Formula	Space group	Case	Method	Volume [Å³ per atom]
HfSc$_{5}$	P$\bar{6}$2m, no. 189	non-spin-polarized	r²SCAN	24.2
ZnSr$_{3}$Ba$_{4}$	P4/mmm, no. 123	-	r²SCAN+rVV10	52.9